First-principles data

Formula & Space group & Functional & Heat of formation [eV per atom] \\
\hline
LiSm2YTe5 & C2/m & r2SCAN & -1.63 \\
Mo1 Nb2 Te4 & P$\bar{1}$ & r2SCAN+rVV10 & -0.42 \\